Simulation summary

With PBE, we obtain for Pd2GeBi (Cm) (+1% uniaxial strain along [100], other dimensions held) a mean distance to the nearest neighbour of 2.718 Å, a shortest distance from Ge to its first shell of neighbours of 2.634 Å and a longest distance from Ge to its first shell of neighbours of 2.958 Å.
With PBEsol, we obtain for Mg2ZnCdO4 (P-4m2) (+2% uniaxial strain along [110], other dimensions held) a mean distance to the nearest neighbour of 2.018 Å, a shortest distance from O to its first shell of neighbours of 1.991 Å and a longest distance from O to its first shell of neighbours of 2.201 Å.
With PBEsol, we obtain for CoFe3Li4O8 (R-3m) (under uniaxial strain of +1% in the [0001] direction, other dimensions fixed) a mean distance to the nearest neighbour of 2.004 Å, a shortest distance from Co to its first shell of neighbours of 1.937 Å and a longest distance from Co to its first shell of neighbours of 1.937 Å.
With r2SCAN, we obtain for AgAu2Pt3 (C2) (+1.6% biaxial strain parallel to (001), zero out-of-plane strain) a mean distance to the nearest neighbour of 2.806 Å, a shortest distance from Ag to its first shell of neighbours of 2.840 Å and a longest distance from Ag to its first shell of neighbours of 2.966 Å.